DFT results

With r²SCAN, we obtain for In at the Ba position in tetragonal BaTiO3 (remark: the perfect host is probably unstable at 0 K) a Q_Bader(In), q = +1 of 1.94 e, a Q_Bader(In), q = 0 of 1.40 e and a Q_Bader(In), q = -1 of 0.84 e.

Calculations on a top In atom (originally bonded to 5 O) carrying 3 CF3COO (the surface has 3 H on its O atoms) on clean In2O3(111) slab with the bixbyite structure (1.78 nm² surface cell) with r2SCAN+rVV10 (remark: a state may be metastable) yield a net Bader charge on the In atom of 2.05 e, a summed ligand Bader charge of -2.32 e, an outward relaxation of the In atom of 1.02 Å, a d_min(In–surface) of 2.12 Å and a number of bonds still linking the In atom to the surface of 3.

With r2SCAN+rVV10, we obtain for a top In atom (originally bonded to 6 F) carrying 2 acac (the surface has 2 F fewer) on InF3(01-12) (1.17 nm² surface cell) (remark: a state may be metastable; crowded by its periodic images) a net Bader charge on the In atom of 2.19 e, a summed ligand Bader charge of -1.22 e, an outward relaxation of the In atom of 0.11 Å, a d_min(In–surface) of 2.06 Å and a number of bonds still linking the In atom to the surface of 4.

With r2SCAN+rVV10, we obtain for In at the Mo position in 2H-MoS2 (P63/mmc, hexagonal) a Q_Bader(In), q = 0 of 1.35 e and a Q_Bader(In), q = -2 of 1.37 e.

With r²SCAN, we obtain for In at the Zr position in HfZrO4 (P21, monoclinic) (ordered phase of the alloy) a Q_Bader(In), q = +1 of 2.00 e and a Q_Bader(In), q = -1 of 2.03 e.

With r2SCAN+rVV10, we obtain for In at the Mo position in 2H-MoTe2 (remark: this charge state isn't settled) a Q_Bader(In), q = +2 of 0.78 e, a Q_Bader(In), q = 0 of 0.78 e and a Q_Bader(In), q = -1 of 0.85 e.

With r2SCAN+rVV10, we obtain for In at the As position in monoclinic As2Se3 (P21/c, monoclinic) (site 4e (3 × Se, mean bond length 2.42 Å)) a Q_Bader(In), q = 0 of 1.11 e, a Q_Bader(In), q = -1 of 0.87 e and a Q_Bader(In), q = -2 of 0.66 e.

With r²SCAN, we obtain for In on Hf's site in HfO2 (P42/nmc) (remark: this charge state isn't settled) a Q_Bader(In), q = +1 of 2.02 e.

With r2SCAN+rVV10, we obtain for a neutral In atom on Ga's site in clean GaN(10-10), strained by +3.0% in its plane (1.40 nm² cell) a Bader charge of the In atom (in the top atomic layer) of 1.46 e, a Bader charge of the In atom (in the second atomic layer) of 1.59 e, a Bader charge of the In atom (in the third atomic layer) of 1.53 e, a Bader charge of the In atom (in the fourth atomic layer) of 1.57 e and a Bader charge of the In atom (in the sixth atomic layer) of 1.57 e.

With r²SCAN, we obtain for In at the Al position in cubic AlP a Q_Bader(In), q = 0 of 0.96 e.

With r²SCAN, we obtain for In at the C position in 3C-SiC (F-43m, cubic) a Q_Bader(In), q = +4 of 0.32 e, a Q_Bader(In), q = 0 of -0.43 e and a Q_Bader(In), q = -1 of -0.58 e.

Calculations on In on Si's site in β-Si3N4 (P63/m) with r²SCAN yield a Q_Bader(In), q = -1 of 1.72 e and a Q_Bader(In), q = -3 of 0.65 e.